Task: estimate the r2SCAN+rVV10 result for Fe substituting for B (site 2 of 4) in B3Si (Imma) (1 in 48).
Answer: net spin magnetization integrated over the cell 1 Bohr magnetons and largest local spin magnetic moment μ_spin 0.998 Bohr magnetons

Task: estimate the r2SCAN result for V substituting for Ti (site 1 of 2) in TiSi3C4 (P3m1) (12.5% V).
Answer: net spin magnetization integrated over the cell 1 Bohr magnetons and largest local spin magnetic moment μ_spin 0.315 Bohr magnetons